First-principles data

Pd(O2)F2 (P-1) / r²SCAN+rVV10 / elastic constant C24: -5.6 GPa / elastic constant C25: -5.2 GPa / elastic constant C26: 5.6 GPa / elastic constant C34: -9.8 GPa / elastic constant C35: -9.2 GPa / elastic constant C36: 6.7 GPa
LaPdPt4 (P-6m2) / r²SCAN / average interband ε₂ between 800 and 2500 nm: 38
thermessaite (K2Al(SO4)F3) / r²SCAN / m*_DOS (electrons): 0.54 m₀ / effective density of states in the conduction band at 300 K: 1e+19 cm⁻³ / energy separation between the two lowest conduction bands: 1.10 eV / hole density-of-states effective mass: 35 m₀ / hole effective density of states (Nv) at 300 K: 5.1e+21 cm⁻³ / splitting of the top two valence bands: 0.00 eV
BaV(AsO4)2 (C2/m) / r²SCAN+U / separation of the two highest valence bands in the VBM spin channel: 0.95 eV